Simulation summary

Hf5S8 (C2/m, No. 12) by a learned potential, on a structure that the potential relaxed and DFT didn't -> volume by a learned potential, on a structure that it relaxed and DFT didn't 20.45 Å³ per atom, formation energy by a learned potential, on a structure that it relaxed and DFT didn't -1.758 eV per atom, energy above rivals by a learned potential, on a structure that it relaxed and DFT didn't 38 meV per atom
Ti5Mo2Zn2C6 (P-3m1, No. 164) by r2SCAN -> volume 11.3 Å³/atom
CmHf6N9 (R-3) by HSE06 -> calculated band gap with spin-orbit coupling 2.53 eV
NdZnSbO (P4/nmm, No. 129) by HSE06 -> formation energy -1.78 eV/atom
CrVO4-type indium orthophosphate (Cmcm, No. 63) by HSEsol -> magnetic moment 0.00 μB/atom
ordered Bi2Te1.5Se1.5 (R3m, No. 160) by r2SCAN+rVV10 -> density 7.56 g/cm³, energy above competing phases 1 meV/atom, cohesive energy 2.95 eV/atom
vanadium(V) fluoride (R3c, No. 161) by r2SCAN+rVV10 -> formation energy -2.92 eV/atom [measured: VF5 (orthorhombic, Pnma): formation enthalpy -1481 kJ/mol]
Hf2N2Te (P4_2/nmc, No. 137) by r2SCAN -> volume 19.1 Å³/atom